DFT results

crystal	symmetry	system	functional	remark	result
CsNaMgPb	Ama2, no. 40	+1.5% strain along the [001] axis, no transverse cell relaxation	r2SCAN+rVV10	doubtful: the average over energy may be far from the value at the Fermi level itself, and can even change the other way	electronic density of states near the Fermi level (within about 0.2 eV) 0.327 states/eV per atom
VCu5	Cmmm, no. 65	keeping the VIr5 lattice	OFR2	-	electronic density of states near the Fermi level (within about 0.2 eV) 0.668 states/eV per atom; spin polarization near EF 26.29 %; maximum local spin moment 2.091 μ_B
W3Ru4Ti	I4/mmm, no. 139	-	WC	-	electronic density of states near the Fermi level (within about 0.2 eV) 0.668 states/eV per atom
ZrNb4	C2/m, no. 12	-	r2SCAN+SOC	-	electronic density of states near the Fermi level (within about 0.2 eV) 1.493 states/eV per atom